* TaSn2S3TeSe2 in Cm, no. 8: HSE06+D3(BJ) (remark: doubtful: the average over energy may be far from the value at the Fermi level itself, and can even change the other way) density of states within about 0.4 eV of the Fermi level 0.215 states/eV per atom
* C54 TiSi2 in Fddd, no. 70, substitutional cadmium on the silicon site (Cd_Si), 25% Cd-doped: rSCAN density of states within about 0.4 eV of the Fermi level 0.700 states/eV per atom
* YZnRhGe2 in I-4m2, no. 119, neutral rhodium vacancy (V_Rh), calculated in a cell of 25 atoms: HSE06 density of states within about 0.4 eV of the Fermi level 0.281 states/eV per atom
* beta-Ti3Au in Pm-3n, no. 223: HSE12 density of states within about 0.4 eV of the Fermi level 0.580 states/eV per atom
* ordered Hf0.5Ti0.5As0.5P0.5 in P6_3mc, no. 186: AM05 density of states within about 0.4 eV of the Fermi level 0.344 states/eV per atom
* CaPt7Bi2P2 in I4/mmm, Ni substituting for Pt (12-fold site), 1 in 14: HSE06 density of states within about 0.4 eV of the Fermi level 0.292 states/eV per atom
* YScPt in P31m, no. 157, substitutional zirconium on the yttrium site (Zr_Y), 1 in every 9 substituted: PBEsol density of states within about 0.4 eV of the Fermi level 0.961 states/eV per atom
* Cr4GeC2P in P-6m2, no. 187, substitutional arsenic on the phosphorus site (As_P), 1 in every 4 substituted: PBEsol (remark: doubtful) density of states within about 0.4 eV of the Fermi level 0.921 states/eV per atom, spin polarisation near the Fermi level 9.50 %, net spin moment of the cell 5.532 μB, largest spin moment on one atom 0.575 μB
* Cu2NiAsS4 in I-42m, Zn substituting for Cu, 1 in 8: SG4 density of states within about 0.4 eV of the Fermi level 0.544 states/eV per atom
* Nb6BiSb in Pm-3: r2SCAN density of states within about 0.4 eV of the Fermi level 0.586 states/eV per atom, energy of mixing from Nb3Bi and Nb3Sb in the Pm-3n structure 3.033 meV/atom
* BaNiSn in P2_13, no. 198: SG4 density of states within about 0.4 eV of the Fermi level 0.455 states/eV per atom
* SrZn2Al6 in P4/mmm, no. 123, neutral zinc vacancy (V_Zn), calculated in a cell of 36 atoms: r2SCAN+SOC density of states within about 0.4 eV of the Fermi level 0.397 states/eV per atom